{"formula": "the reaction HCHO* → HCO* + H* on Mo(110) precovered with 2.3 acac per nm²", "case": "1.75 nm² cell, acac: acetylacetonate", "xc": "harmonic transition-state theory on rev-vdW-DF2", "remark": "this method missed its lab check on clean surfaces' barriers; the layer rearranges into a higher form than its reference, and a lower one may exist; the layer has a lower arrangement that the search missed", "log10 of the reverse rate constant in s⁻¹ at 300 °C, per site at unit coverages": 6.7}
{"formula": "gaseous CuH(dmap)", "case": "name: (1-dimethylamino-2-propoxo)hydridocopper", "xc": "binary-encounter-Bethe (BEB) theory on G0W0 levels//ωB97X-D3(BJ)", "remark": "not checked against measurements", "peak total electron-impact ionisation cross-section [Å²]": 21.1, "peak position of the electron-impact ionization cross section [eV]": 88}
{"formula": "α-Al2O3", "sg": "R-3c", "case": "Hf-for-Al substitution complexed with a Si-for-Al substitution, charge +1, spin 1/2, about C3 symmetry, nucleus: Al with 6 O at 1.81 to 2.01 Å, 3.8 Å from the atom with the most spin, mean of 3 alike", "xc": "HSE06", "remark": "this charge is never the stable one; the isotropic part lacks core polarization", "smallest-magnitude principal component of A(²⁷Al) [MHz]": 8.23, "²⁷Al principal hyperfine constant Aii (middle in magnitude) [MHz]": 8.69, "largest-magnitude principal component of A(²⁷Al) [MHz]": 11.2}
{"formula": "interstitial F at the coincidence interface of tetragonal MoSi2(110) with N-terminated wurtzite AlN(000-1)", "case": "one solute atom per 0.71 nm², matched at 4:9 surface cells, rotated by 0.1°, AlN strained by -2.8% and -3.1%", "xc": "r2SCAN", "remark": "this method missed its lab check; an idealized interface, with no sites tried inside the AlN; a lower, rearranged form isn't counted; a lower, rearranged form on a fracture surface isn't counted; the conductor would break within itself first; the fracture surfaces are metastable", "Rice-Wang ΔW_sep per solute, solute retained on the cleaved MoSi2 surface (< 0 embrittling) [eV]": -0.99, "shift in the work of separation per unit interface area due to segregation, for cleavage leaving the solute on MoSi2 [J m⁻²]": -0.22}
{"formula": "HfO2", "sg": "Pca21", "case": "Al on Hf's site next to Ta on Hf's site, in its lowest form at each charge", "xc": "r2SCAN", "remark": "the supercell may bias an open shell's anisotropy; not checked against measurements", "min eig(Pij), elastic dipole tensor, q = +1, EF − E_VBM = 0 (positive for expansion) [eV]": -12.6, "middle of the three eigenvalues of the elastic dipole P, charge state q = +1, Fermi level pinned at the VBM, P > 0 for expansion [eV]": -9.7, "highest principal component of the elastic dipole tensor, P_max (charge state +1, Fermi level at the valence band maximum, positive for expansion of the host) [eV]": -2.8}
{"formula": "wurtzite GaN", "sg": "P63mc", "case": "Mn-for-Ga substitution complexed with F in an interstitial position, lowest-energy structure taken separately for each charge", "xc": "HSE06", "remark": "not checked against measurements", "min eig(Pij), elastic dipole tensor, q = +1, EF − E_VBM = 0 (positive for expansion) [eV]": 5.3, "middle of the three eigenvalues of the elastic dipole P, charge state q = +1, Fermi level pinned at the VBM, P > 0 for expansion [eV]": 8.1, "highest principal component of the elastic dipole tensor, P_max (charge state +1, Fermi level at the valence band maximum, positive for expansion of the host) [eV]": 9.8}
{"formula": "amorphous indium gallium zinc oxide with an atomic ratio of In:Ga:Zn = 1:4:1", "case": "O atom (neighbours Ga at 1.89 Å (which has 5 O), Ga at 2.01 Å (6 O), In at 2.22 Å (5 O)), no defects, quench #2, broadening = 1 eV, energy calibrated to expt. ZnO peak", "xc": "r²SCAN with a full core hole", "remark": "such values missed their lab check; a learned potential made the glass", "O K-edge absorption threshold (taken at a cross-section of 0.25 Mb) [eV]": 531.92, "E_centroid (O K-edge XAS, 528–548 eV) [eV]": 538.60, "location of the 1st of 3 maxima in the O K-edge absorption cross-section [eV]": 534.7, "O K-edge XAS peak position (peak 2 of 3) [eV]": 539.4, "position of the 3rd of 3 oxygen K-edge X-ray absorption peaks [eV]": 541.1}
{"formula": "NbC", "sg": "Fm-3m", "case": "Os migration by the vacancy mechanism, on Nb's site, paired with a vacancy of Nb", "xc": "optB86b-vdW on r²SCAN geometries", "remark": "not checked against measurements", "solute–vacancy binding energy (positive = attractive) [eV]": 0.29}